Cd₄S₂TeSe (space group I4̄m2) / MACE-MPA-0 (machine-learned potential) (remark: doubtful: the cell and its end members may not have kept one structure) / enthalpy of mixing ΔH_mix from the I41/amd end members Cd₂SSe and Cd₂STe 10.66 meV atom⁻¹